Simulation summary

AsCl<sub>5</sub> [P6<sub>3</sub>/mmc] was studied in rev-vdW-DF2, where its electron band mass equals 0.42 m₀.